Simulation summary

| Crystal | Space group | Case | Theory | Work function [eV] | lab value |
|---|---|---|---|---|---|
| TaNiAl$_{2}$ (100) surface | I$\bar{4}$m2 | 5.6 Å thick | PBE | 4.3 | - |
| ScCuSi (10$\bar{1}$0) surface | P$\bar{6}$2m | 16.4 Å thick | PBEsol | 3.2 | - |
| YTaC$_{2}$ (11$\bar{2}$0) surface | R$\bar{3}$m | 8.1 Å thick | LDA | 3.7 | - |
| B20 MnSi | P213 | (001) surface, 9.1 Å film | PBEsol | 4.3 | - |
| Mg$_{3}$Au | - | (0001)-oriented film, roughly 8 Å in thickness, outermost Mg sites occupied by In | PBEsol | 3.9 | - |
| Pt$_{3}$Se$_{2}$Te$_{4}$ (010) surface | Cm | 6.0 Å thick | r²SCAN+SOC | 5.2 | - |
| dhcp K (10$\bar{1}$0) surface | - | 4.1 Å thick | PBEsol | 2.4 | K (bcc, Im-3m): work function 2.3 eV (polycrystal, photoelectric) |
| ThCo$_{2}$Si$_{2}$ (100) surface | I4/mmm | 4.0 Å thick | PBEsol | 4.2 | - |